According to HISS, low-density amorphous InGaZnO4 (5.53 g/cm³) with one O atom replaced by F (O site coordinated by two Zn (2.07, 2.17 Å) and two In (2.09, 2.15 Å) in the pristine host) (remark: a learned potential made the glass; not checked against measurements; one site in one model) has a reaction energy of filling the O vacancy (negative if favourable) (from ½F2, charge 0 when empty and +1 when filled, Fermi level at the conduction band minimum) of -4.25 eV and a reaction energy of filling the O vacancy (negative if favourable) (from ½F2, charge +2 when empty and +1 when filled, Fermi level at the conduction band minimum) of -5.27 eV.
At the HSE06 level, O-site F in amorphous Ga-Zn mixed oxide ([Ga]:[Zn] = 5:1) (at the oxygen site whose three bonds to gallium measured 1.87, 1.93 and 1.95 Å before defect formation) (remark: a learned potential made the glass; not checked against measurements; one site in one model; includes a lasting rearrangement of the glass) shows a reaction energy of filling the O vacancy (negative if favourable) (from ½F2, charge 0 when empty and +1 when filled, Fermi level at the conduction band minimum) of -4.21 eV and a reaction energy of filling the O vacancy (negative if favourable) (from ½F2, charge +2 when empty and +1 when filled, Fermi level at the conduction band minimum) of -4.99 eV.
According to HISS, O-site Cl in amorphous In-Zn mixed oxide ([In]:[Zn] = 1:1) (where the host O had one 1.93 Å bond to Zn and three bonds to In of 2.11, 2.13 and 2.62 Å) (remark: a learned potential made the glass; not checked against measurements; one site in one model; includes a lasting rearrangement of the glass) has a reaction energy of filling the O vacancy (negative if favourable) (from ½Cl2, charge 0 when empty and +1 when filled, Fermi level at the conduction band minimum) of -2.99 eV and a reaction energy of filling the O vacancy (negative if favourable) (from ½Cl2, charge +2 when empty and +1 when filled, Fermi level at the conduction band minimum) of -3.61 eV.
According to HSE06 (relaxed in HSE06), N occupying the oxygen site in amorphous 4:1:1 In-Ga-Zn oxide (on a fourfold-coordinated O site with In neighbors at 2.14, 2.18, 2.24 and 2.40 Å in the defect-free host) (remark: a learned potential made the glass; not checked against measurements, and a related check on crystals missed; one site in one model) has a reaction energy of filling the O vacancy (negative if favourable) (from ½N2, charge 0 when empty and -1 when filled, Fermi level at the conduction band minimum) of 0.82 eV and a reaction energy of filling the O vacancy (negative if favourable) (from ½N2, charge +2 when empty and -1 when filled, Fermi level at the conduction band minimum) of 0.34 eV.
At the HSE06 level, N on O's site in amorphous In-Ga-Zn oxide (In:Ga:Zn = 5:1:3) (at an O site originally bonded to Ga at 1.79 Å, Zn at 1.88 Å, In at 2.10 Å) (remark: a learned potential made the glass; not checked against measurements, and a related check on crystals missed; one site in one model) shows a reaction energy of filling the O vacancy (negative if favourable) (from ½N2, charge 0 when empty and -1 when filled, Fermi level at the conduction band minimum) of 1.64 eV and a reaction energy of filling the O vacancy (negative if favourable) (from ½N2, charge +2 when empty and -1 when filled, Fermi level at the conduction band minimum) of 2.34 eV.
According to r²SCAN, F occupying the oxygen site in amorphous 2:1:3 In-Ga-Zn oxide (in place of an O atom that was bonded to two Zn (1.98, 2.02 Å) and two In (2.07, 2.23 Å)) (remark: a learned potential made the glass; not checked against measurements; one site in one model) has a reaction energy of filling the O vacancy (negative if favourable) (from ½F2, charge 0 when empty and +1 when filled, Fermi level at the conduction band minimum) of -4.58 eV and a reaction energy of filling the O vacancy (negative if favourable) (from ½F2, charge +2 when empty and +1 when filled, Fermi level at the conduction band minimum) of -5.26 eV.
At the HISS level, N on O's site in amorphous In-Ga-Zn oxide (In:Ga:Zn = 3:1:1) (at an O site originally bonded to Zn at 2.07 Å, In at 2.12 Å, In at 2.16 Å, In at 2.22 Å) (remark: a learned potential made the glass; not checked against measurements, and a related check on crystals missed; one site in one model) shows a reaction energy of filling the O vacancy (negative if favourable) (from ½N2, charge 0 when empty and -1 when filled, Fermi level at the conduction band minimum) of -0.70 eV and a reaction energy of filling the O vacancy (negative if favourable) (from ½N2, charge +2 when empty and -1 when filled, Fermi level at the conduction band minimum) of -1.32 eV.
At the HISS level, Cl on O's site in amorphous Ga2O3 (mean over sites) (remark: a learned potential made the glass; not checked against measurements) shows a reaction energy of filling the O vacancy (negative if favourable) (from ½Cl2, charge 0 when empty and +1 when filled, Fermi level at the conduction band minimum) of -0.17 eV and a reaction energy of filling the O vacancy (negative if favourable) (from ½Cl2, charge +2 when empty and +1 when filled, Fermi level at the conduction band minimum) of -2.81 eV.
According to DD-PBE0, F on O's site in amorphous In-Ga-Zn oxide (In:Ga:Zn = 2:3:1) (mean over sites) (remark: a learned potential made the glass; not checked against measurements) has a reaction energy of filling the O vacancy (negative if favourable) (from ½F2, charge 0 when empty and +1 when filled, Fermi level at the conduction band minimum) of -3.79 eV and a reaction energy of filling the O vacancy (negative if favourable) (from ½F2, charge +2 when empty and +1 when filled, Fermi level at the conduction band minimum) of -4.99 eV.
According to r²SCAN, O-site N in amorphous In-Ga mixed oxide ([In]:[Ga] = 1:2) (site: O, original bonds: O–Ga 1.84 Å, O–Ga 1.88 Å, O–In 2.17 Å) (remark: a learned potential made the glass; not checked against measurements, and a related check on crystals missed; one site in one model) has a reaction energy of filling the O vacancy (negative if favourable) (from ½N2, charge 0 when empty and -1 when filled, Fermi level at the conduction band minimum) of -0.33 eV and a reaction energy of filling the O vacancy (negative if favourable) (from ½N2, charge +2 when empty and -1 when filled, Fermi level at the conduction band minimum) of 1.28 eV.
At the HISS level, F on O's site in amorphous Ga-Zn oxide (Ga:Zn = 1:1) (at an O site originally bonded to Ga at 1.83 Å, Zn at 1.97 Å, Zn at 2.07 Å, Zn at 2.31 Å) (remark: a learned potential made the glass; not checked against measurements; one site in one model) shows a reaction energy of filling the O vacancy (negative if favourable) (from ½F2, charge 0 when empty and +1 when filled, Fermi level at the conduction band minimum) of -4.15 eV and a reaction energy of filling the O vacancy (negative if favourable) (from ½F2, charge +2 when empty and +1 when filled, Fermi level at the conduction band minimum) of -6.78 eV.
According to HISS, Cl on O's site in amorphous In-Ga oxide (In:Ga = 3:1) (at an O site originally bonded to In at 2.15 Å, In at 2.16 Å, In at 2.17 Å, In at 2.21 Å) (remark: a learned potential made the glass; not checked against measurements; one site in one model) has a reaction energy of filling the O vacancy (negative if favourable) (from ½Cl2, charge 0 when empty and +1 when filled, Fermi level at the conduction band minimum) of -1.51 eV and a reaction energy of filling the O vacancy (negative if favourable) (from ½Cl2, charge +2 when empty and +1 when filled, Fermi level at the conduction band minimum) of -2.13 eV.
At the r²SCAN level, N occupying the oxygen site in amorphous 1:3:2 In-Ga-Zn oxide (at the oxygen position bound to gallium at 1.86, 1.87 and 2.19 Å and to indium at 2.30 Å before defect formation) (remark: a learned potential made the glass; not checked against measurements, and a related check on crystals missed; one site in one model) shows a reaction energy of filling the O vacancy (negative if favourable) (from ½N2, charge 0 when empty and -1 when filled, Fermi level at the conduction band minimum) of 0.19 eV and a reaction energy of filling the O vacancy (negative if favourable) (from ½N2, charge +2 when empty and -1 when filled, Fermi level at the conduction band minimum) of 0.16 eV.
At the HISS level, O-site Cl in amorphous In-Zn mixed oxide ([In]:[Zn] = 2:1) (on a fourfold-coordinated O site with In neighbors at 2.10, 2.18, 2.26 and 2.26 Å in the defect-free host) (remark: a learned potential made the glass; not checked against measurements; one site in one model) shows a reaction energy of filling the O vacancy (negative if favourable) (from ½Cl2, charge 0 when empty and +1 when filled, Fermi level at the conduction band minimum) of -2.39 eV and a reaction energy of filling the O vacancy (negative if favourable) (from ½Cl2, charge +2 when empty and +1 when filled, Fermi level at the conduction band minimum) of -2.33 eV.
According to r²SCAN, F on O's site in amorphous In-Ga-Zn oxide (In:Ga:Zn = 2:1:2) (at an O site originally bonded to Ga at 1.90 Å, Zn at 2.05 Å, Zn at 2.05 Å, Zn at 2.05 Å) (remark: a learned potential made the glass; not checked against measurements; one site in one model) has a reaction energy of filling the O vacancy (negative if favourable) (from ½F2, charge 0 when empty and +1 when filled, Fermi level at the conduction band minimum) of -5.47 eV and a reaction energy of filling the O vacancy (negative if favourable) (from ½F2, charge +2 when empty and +1 when filled, Fermi level at the conduction band minimum) of -4.26 eV.
According to HSE06, O-site N in amorphous In-Ga mixed oxide ([In]:[Ga] = 1:1) (in place of an O atom that was bonded to two Ga (1.82, 2.01 Å) and two In (2.16, 2.20 Å)) (remark: a learned potential made the glass; not checked against measurements, and a related check on crystals missed; one site in one model; includes a lasting rearrangement of the glass) has a reaction energy of filling the O vacancy (negative if favourable) (from ½N2, charge 0 when empty and -1 when filled, Fermi level at the conduction band minimum) of 0.84 eV and a reaction energy of filling the O vacancy (negative if favourable) (from ½N2, charge +2 when empty and -1 when filled, Fermi level at the conduction band minimum) of 1.42 eV.
At the DD-PBE0 level, F occupying the oxygen site in amorphous 1:1:2 In-Ga-Zn oxide (oxygen position formerly bound to two zinc atoms at 1.94 and 2.00 Å, indium at 2.12 Å and gallium at 2.14 Å) (remark: a learned potential made the glass; not checked against measurements; one site in one model; includes a lasting rearrangement of the glass) shows a reaction energy of filling the O vacancy (negative if favourable) (from ½F2, charge 0 when empty and +1 when filled, Fermi level at the conduction band minimum) of -3.58 eV and a reaction energy of filling the O vacancy (negative if favourable) (from ½F2, charge +2 when empty and +1 when filled, Fermi level at the conduction band minimum) of -5.57 eV.
At the DD-PBE0 level, F occupying the oxygen site in amorphous 1:3:6 In-Ga-Zn oxide (where the host O had one 1.84 Å bond to Ga and three bonds to Zn of 1.99, 2.01 and 2.07 Å) (remark: a learned potential made the glass; not checked against measurements; one site in one model) shows a reaction energy of filling the O vacancy (negative if favourable) (from ½F2, charge 0 when empty and +1 when filled, Fermi level at the conduction band minimum) of -4.14 eV and a reaction energy of filling the O vacancy (negative if favourable) (from ½F2, charge +2 when empty and +1 when filled, Fermi level at the conduction band minimum) of -5.17 eV.
At the HISS level, O-site N in amorphous In-Zn mixed oxide ([In]:[Zn] = 1:3) (in place of an O atom that was bonded to two Zn (1.99, 2.02 Å) and two In (2.13, 2.30 Å)) (remark: a learned potential made the glass; not checked against measurements, and a related check on crystals missed; one site in one model) shows a reaction energy of filling the O vacancy (negative if favourable) (from ½N2, charge 0 when empty and -1 when filled, Fermi level at the conduction band minimum) of -0.29 eV and a reaction energy of filling the O vacancy (negative if favourable) (from ½N2, charge +2 when empty and -1 when filled, Fermi level at the conduction band minimum) of -0.54 eV.
At the HSE06 (relaxed in HSE06) level, F occupying the oxygen site in amorphous 4:2:3 In-Ga-Zn oxide (at the oxygen site whose three bonds to indium measured 2.07, 2.10 and 2.17 Å before defect formation) (remark: a learned potential made the glass; not checked against measurements; one site in one model) shows a reaction energy of filling the O vacancy (negative if favourable) (from ½F2, charge 0 when empty and +1 when filled, Fermi level at the conduction band minimum) of -4.21 eV and a reaction energy of filling the O vacancy (negative if favourable) (from ½F2, charge +2 when empty and +1 when filled, Fermi level at the conduction band minimum) of -4.10 eV.
At the HISS level, F on O's site in amorphous In-Ga-Zn oxide (In:Ga:Zn = 5:1:6) (at an O site originally bonded to Zn at 2.02 Å, In at 2.14 Å, Zn at 2.24 Å, In at 2.36 Å) (remark: a learned potential made the glass; not checked against measurements; one site in one model) shows a reaction energy of filling the O vacancy (negative if favourable) (from ½F2, charge 0 when empty and +1 when filled, Fermi level at the conduction band minimum) of -4.47 eV and a reaction energy of filling the O vacancy (negative if favourable) (from ½F2, charge +2 when empty and +1 when filled, Fermi level at the conduction band minimum) of -4.97 eV.
According to HSE06 (relaxed in HSE06), O-site N in amorphous In-Zn mixed oxide ([In]:[Zn] = 1:2) (on a fourfold-coordinated O site with In neighbors at 2.11, 2.13, 2.26 and 2.32 Å in the defect-free host) (remark: a learned potential made the glass; not checked against measurements, and a related check on crystals missed; one site in one model) has a reaction energy of filling the O vacancy (negative if favourable) (from ½N2, charge 0 when empty and -1 when filled, Fermi level at the conduction band minimum) of 0.76 eV and a reaction energy of filling the O vacancy (negative if favourable) (from ½N2, charge +2 when empty and -1 when filled, Fermi level at the conduction band minimum) of 0.35 eV.
According to r²SCAN, F on O's site in amorphous In-Ga-Zn oxide (In:Ga:Zn = 3:2:1) (mean over sites) (remark: a learned potential made the glass; not checked against measurements) has a reaction energy of filling the O vacancy (negative if favourable) (from ½F2, charge 0 when empty and +1 when filled, Fermi level at the conduction band minimum) of -4.91 eV and a reaction energy of filling the O vacancy (negative if favourable) (from ½F2, charge +2 when empty and +1 when filled, Fermi level at the conduction band minimum) of -4.40 eV.
According to HSE06, F occupying the oxygen site in amorphous 1:4:1 In-Ga-Zn oxide (arithmetic mean of 3 sites, each with 1 In and 2 Ga adjacent to the replaced O atom) (remark: a learned potential made the glass; not checked against measurements) has a reaction energy of filling the O vacancy (negative if favourable) (from ½F2, charge 0 when empty and +1 when filled, Fermi level at the conduction band minimum) of -4.70 eV and a reaction energy of filling the O vacancy (negative if favourable) (from ½F2, charge +2 when empty and +1 when filled, Fermi level at the conduction band minimum) of -4.56 eV.
According to r²SCAN, O-site N in amorphous Ga-Zn mixed oxide ([Ga]:[Zn] = 2:1) (site: O, original bonds: O–Ga 1.82 Å, O–Ga 1.84 Å, O–Zn 1.95 Å) (remark: a learned potential made the glass; not checked against measurements, and a related check on crystals missed; one site in one model) has a reaction energy of filling the O vacancy (negative if favourable) (from ½N2, charge 0 when empty and -1 when filled, Fermi level at the conduction band minimum) of -0.10 eV and a reaction energy of filling the O vacancy (negative if favourable) (from ½N2, charge +2 when empty and -1 when filled, Fermi level at the conduction band minimum) of -0.79 eV.
At the DD-PBE0 level, O-site N in amorphous In-Ga mixed oxide ([In]:[Ga] = 1:5) (at the oxygen site whose three bonds to gallium measured 1.80, 1.85 and 1.95 Å before defect formation) (remark: a learned potential made the glass; not checked against measurements, and a related check on crystals missed; one site in one model) shows a reaction energy of filling the O vacancy (negative if favourable) (from ½N2, charge 0 when empty and -1 when filled, Fermi level at the conduction band minimum) of -0.25 eV and a reaction energy of filling the O vacancy (negative if favourable) (from ½N2, charge +2 when empty and -1 when filled, Fermi level at the conduction band minimum) of -3.20 eV.
According to HSE06, F occupying the oxygen site in amorphous 1:2:1 In-Ga-Zn oxide (site: O, original bonds: O–Ga 1.84 Å, O–Ga 1.87 Å, O–Zn 2.33 Å) (remark: a learned potential made the glass; not checked against measurements; one site in one model) has a reaction energy of filling the O vacancy (negative if favourable) (from ½F2, charge 0 when empty and +1 when filled, Fermi level at the conduction band minimum) of -4.51 eV and a reaction energy of filling the O vacancy (negative if favourable) (from ½F2, charge +2 when empty and +1 when filled, Fermi level at the conduction band minimum) of -4.65 eV.